CH3NH(ads) → CH3N(ads) + H(ads) on the Rh(111) surface was studied in harmonic transition-state theory on RPBE//rev-vdW-DF2, where its 200 °C forward rate constant, log10(k/s⁻¹) equals 5.3, its 300 °C forward rate constant, log10(k/s⁻¹) equals 6.7, its 400 °C forward rate constant, log10(k/s⁻¹) equals 7.8 and its log10 of the site-normalized backward rate constant in s⁻¹ at unit coverages, 300 °C equals 1.6. Within harmonic transition-state theory on r2SCAN+rVV10//rev-vdW-DF2, the reaction Ru(tmm)(CO)3* → Ru(CO)3* + tmm* on Ru(0001) precovered with 5.0 O per nm² (1.59 nm² cell, tmm: trimethylenemethane) (remark: the same calculation in rev-vdW-DF2 missed its lab check on clean surfaces' barriers; DFT didn't follow the whole path; may be too fast, as any rise to the separated fragments isn't counted) is found to have a 200 °C forward rate constant, log10(k/s⁻¹) of 6.9, a 300 °C forward rate constant, log10(k/s⁻¹) of 7.9, a 400 °C forward rate constant, log10(k/s⁻¹) of 8.6 and a log10 of the reactive sticking probability at 300 °C, assuming no blocking by the layer of 0.0. Within harmonic transition-state theory on optB88-vdW//rev-vdW-DF2, the reaction Ta(CH3)3Cl2* + Al* → Ta(CH3)3Cl* + AlCl* on Al-terminated Al3Ta(110) (remark: the same calculation in rev-vdW-DF2 missed its lab check on barriers; an adsorbed state has a lower form, perhaps behind a barrier; the path may rise further; only an estimate, as no saddle converged) is found to have a log10 k_fwd (s⁻¹ per site, unit coverages) at 200 °C of 9.9, a log10 k_fwd (s⁻¹ per site, unit coverages) at 300 °C of 10.1 and a log10 k_fwd (s⁻¹ per site, unit coverages) at 400 °C of 10.2. Within harmonic transition-state theory on rev-vdW-DF2, the reaction Ni(EtCp)2* → Ni(cyclo[C(CHCH3)CHCHCHCH])(EtCp)* + H* on Al/Ni-terminated NiAl(110) precovered with 12.2 Al per nm² (cell cross-section 1.64 nm^2) (remark: this method missed its lab check on clean surfaces' barriers; may be too fast, as any rise to the separated fragments isn't counted) is found to have a 200 °C forward rate constant, log10(k/s⁻¹) of 2.4, a 300 °C forward rate constant, log10(k/s⁻¹) of 4.2, a 400 °C forward rate constant, log10(k/s⁻¹) of 5.6 and a log10 of the probability of reaction per surface impingement from the gas at 300 °C of -2.0. Within harmonic transition-state theory on rev-vdW-DF2, Al(CH3)Br(a) → AlBr(a) + CH3(a) on the molybdenum (111) surface (remark: this method missed its lab check on barriers) is found to have a 200 °C forward rate constant, log10(k/s⁻¹) of 9.2, a 300 °C forward rate constant, log10(k/s⁻¹) of 10.0, a 400 °C forward rate constant, log10(k/s⁻¹) of 10.5 and a log10 of the site-normalized backward rate constant in s⁻¹ at unit coverages, 300 °C of 9.2. Within harmonic transition-state theory on RPBE//rev-vdW-DF2, the reaction AlH(acac)* → Al(acac)* + H* on Ir(111) (acac: acetylacetonate) (remark: a stray imaginary mode, so a lower structure may lie near; no saddle was found on the path) is found to have a 200 °C forward rate constant, log10(k/s⁻¹) of 12.6, a 300 °C forward rate constant, log10(k/s⁻¹) of 12.8, a 400 °C forward rate constant, log10(k/s⁻¹) of 12.9 and a log10 of the site-normalized backward rate constant in s⁻¹ at unit coverages, 300 °C of 13.1. Within harmonic transition-state theory on optB88-vdW//rev-vdW-DF2, bond scission in adsorbed C2H4 to give 2 CH2* on W(110) (remark: the same calculation in rev-vdW-DF2 missed its lab check on barriers) is found to have a 200 °C forward rate constant, log10(k/s⁻¹) of 5.2, a 300 °C forward rate constant, log10(k/s⁻¹) of 6.6, a 400 °C forward rate constant, log10(k/s⁻¹) of 7.7, a log10 of the site-normalized backward rate constant in s⁻¹ at unit coverages, 300 °C of 1.9 and a log10 of the probability of reaction per surface impingement from the gas at 300 °C of 0.0. the reaction CH3CH(CH)NC(CH3)O* → CH3CH(C)NC(CH3)O* + H* on Co(0001) was studied in harmonic transition-state theory on rev-vdW-DF2 (remark: this method missed its lab check on barriers), where its 200 °C forward rate constant, log10(k/s⁻¹) equals 9.8, its 300 °C forward rate constant, log10(k/s⁻¹) equals 10.4, its 400 °C forward rate constant, log10(k/s⁻¹) equals 10.8 and its log10 of the site-normalized backward rate constant in s⁻¹ at unit coverages, 300 °C equals 8.6. splitting of cyclo[CH(SiH)CHCHCHCH]* into cyclopentadienyl* and SiH* on C54-type TiSi2(111) with Si termination was studied in harmonic transition-state theory on RPBE//rev-vdW-DF2, where its 200 °C forward rate constant, log10(k/s⁻¹) equals 5.5, its 300 °C forward rate constant, log10(k/s⁻¹) equals 6.7 and its 400 °C forward rate constant, log10(k/s⁻¹) equals 7.6. the step TaF2* + H* → TaF* + HF* on TaSi2(10-12) with Si termination was studied in harmonic transition-state theory on optB88-vdW//rev-vdW-DF2 (remark: the same calculation in rev-vdW-DF2 missed its lab check on barriers; the saddle is only one stage's, and another may be higher; DFT didn't follow the whole path), where its log10 k_fwd (s⁻¹ per site, unit coverages) at 200 °C equals -3.0, its log10 k_fwd (s⁻¹ per site, unit coverages) at 300 °C equals -0.2, its log10 k_fwd (s⁻¹ per site, unit coverages) at 400 °C equals 1.8 and its log10 of the site-normalized backward rate constant in s⁻¹ at unit coverages, 300 °C equals 9.8. the reaction HCl* → Cl* + H* on Si-terminated CoSi2(111) precovered with 16.1 Si per nm² (1.12 nm² cell) was studied in harmonic transition-state theory on RPBE//rev-vdW-DF2, where its 200 °C forward rate constant, log10(k/s⁻¹) equals 8.4, its 300 °C forward rate constant, log10(k/s⁻¹) equals 9.0, its 400 °C forward rate constant, log10(k/s⁻¹) equals 9.4, its log10 of the site-normalized backward rate constant in s⁻¹ at unit coverages, 300 °C equals -1.1 and its log10 of the probability of reaction per surface impingement from the gas at 300 °C equals -5.7. Within harmonic transition-state theory on RPBE//rev-vdW-DF2, CH2CO(ads) → CH2C(ads) + O(ads) on the Cu(111) surface (remark: the reactant is unbound in this method, so this means little) is found to have a 200 °C forward rate constant, log10(k/s⁻¹) of -6.1, a 300 °C forward rate constant, log10(k/s⁻¹) of -3.1 and a 400 °C forward rate constant, log10(k/s⁻¹) of -0.9.